Computed values

PBEsol run on GeSiP2 in Cm, (010) surface, 6.9 Å film finished: surface energy σ = 0.71 J/m^2
PBEsol run on Rb2CaHfSe4 in C2/m, (0 1 0)-oriented surface, 6.1-Å-thick slab finished: surface energy σ = 0.54 J/m^2
PBE+rVV10L run on PdNiSi2 in Pmn21, (1 0 0)-oriented surface, 10.2-Å-thick slab (remark: doubtful: it includes the strain energy of another functional's geometry) finished: surface energy σ = 1.85 J/m^2
PBEsol run on WOS in Cmmm, (100) surface, 10.4 Å film finished: surface energy σ = 1.06 J/m^2
PBEsol run on Ni2Cu3Al5 in Cm, (010) surface, 4.0 Å film finished: surface energy σ = 1.69 J/m^2
MACE-MPA-0+D3(BJ) (machine-learned potential) run on beta-NaFeO2-type ZnGeN2, (1 0 0)-oriented surface, 5.5-Å-thick slab finished: surface energy σ = 1.79 J/m^2
PW91 run on Co in Fm-3m, (1 1 1)-oriented surface, 6.0-Å-thick slab (remark: doubtful: it includes the strain energy of another functional's geometry) finished: surface energy σ = 2.07 J/m^2; vs measured: Co (Fm-3m): mean surface energy 1.95 J/m² (solid-vapour, near melting point)
PBE run on TiNbGe2 in Cmmm, (0 1 0)-oriented surface, 4.7-Å-thick slab (remark: doubtful: it includes the strain energy of another functional's geometry) finished: surface energy σ = 0.93 J/m^2